Simulation summary

Nb$_{5}$In (P4/mmm), +2.4% biaxial strain in the (001) plane / HSE06 / density of states within about 0.2 eV of the Fermi level: 0.629 states/eV per atom / energy relative to the unstrained cell: 18.66 meV/atom / mean in-plane stress, positive in tension: 6.497 GPa